Computed values

At the LDA level, 2H-AlP (external pressure of 1 GPa) shows a computed energy gap of 1.80 eV. Experiment gives AlP (adamantine, F-43m) at ambient pressure a band gap of 2.41 eV (300 K).
At the r²SCAN level, Ta3Au2 in I4/mmm shows a computed energy gap of 0.00 eV.
According to mBEEF, Ruddlesden-Popper Ba<sub>2</sub>SnO<sub>4</sub> (+1% axial strain along [001] at fixed cross-section) has a computed energy gap of 3.29 eV.
According to HSE06, Ta<sub>2</sub>Nb<sub>3</sub>VN<sub>6</sub> in P-6m2 has a computed energy gap of 0.00 eV.
According to PBEsol, CsRbWF6 in P3m1 has a computed energy gap of 0.00 eV.
At the TASK level, PbMgS<sub>2</sub> in R-3m shows a computed energy gap of 1.80 eV.
According to LDA, ZrSnSe3Te in P3m1 (on the lattice of ZrTiSe3Te) has a computed energy gap of 0.00 eV.
At the r2SCAN+D3(BJ)-ATM level, Zn<sub>3</sub>IrAu<sub>2</sub> in P4/mmm shows a computed energy gap of 0.00 eV.
According to vdW-DF-cx, PtFe2Pd in P4/mmm has a computed energy gap of 0.00 eV.
At the DD-r2SCANH level, KPbF3 in Pmmn shows a computed energy gap of 7.45 eV.
According to GW (G0W0 from r2SCAN), CdInPSe in R3m (in the CdInPS lattice) has a computed energy gap of 1.59 eV.
According to LAK, IF<sub>5</sub> in Cmc2<sub>1</sub> has a computed energy gap of 5.49 eV.
According to r²SCAN, HfNi4Cu in F-43m has a computed energy gap of 0.00 eV.
According to HSE12s, BaPbF6 in R-3 (+4.5% shear strain between [1-100] and [0001]) has a computed energy gap of 5.75 eV.
At the evGW0@r2SCAN level, Sn<sub>2</sub>PbSiO<sub>8</sub> in Imm2 (in the Sn<sub>2</sub>GeSiO<sub>8</sub> lattice) shows a computed energy gap of 3.41 eV.
According to SCAN, HfSi<sub>2</sub> in P6<sub>4</sub>22 has a computed energy gap of 0.00 eV. Measurements on HfSi2 (Cmcm) find a band gap of 0 eV (metallic, no gap).
According to HSE06, Ga2SSe2 in Cm has a computed energy gap of 1.61 eV.
According to HSE06, YNiB<sub>2</sub> in Amm2 (uniaxial [100] strain of +1.5%) has a computed energy gap of 0.00 eV.
At the HSE06 level, BaNiSn<sub>3</sub> in I4mm (+2% equibiaxial strain in (001), other strain components zero) shows a computed energy gap of 0.00 eV.
According to HSE06, Ca<sub>2</sub>RuIrGaSi in Pmm2 (applied [010]–[100] shear of +6.75%) has a computed energy gap of 0.00 eV.
At the optB88-vdW level, Al<sub>5</sub>N<sub>2</sub>P<sub>2</sub>As in R3m (uniaxial [1-100] strain of -3%) shows a computed energy gap of 0.00 eV.
According to r²SCAN, Sr<sub>2</sub>PdCuN in P4/mmm has a computed energy gap of 0.00 eV.
At the rSCAN level, CdSnTe<sub>2</sub> in R-3m (in the MgSnTe<sub>2</sub> lattice) shows a computed energy gap of 0.00 eV.
At the HSE06 level, Rb<sub>2</sub>ZnSnTe<sub>4</sub> in I-42m shows a computed energy gap of 1.51 eV.